* GeSiC2 (space group R3m), +3.6% shear strain between [1-100] and [0001]: r2SCAN theoretical band gap 0.26 eV
* SnS2 (tin disulfide) (space group R-3m), +1.5% uniaxial strain along [1-100]: optB88-vdW volume 23.6 Å³/atom